Calculated properties

Task: estimate the r²SCAN+rVV10 result for Ge-site Re in α-GeTe.
Answer: nearest-neighbour Re–Te distance, charge state -1 2.64 Å and off-center distance of the Re dopant, charge state -1 0.15 Å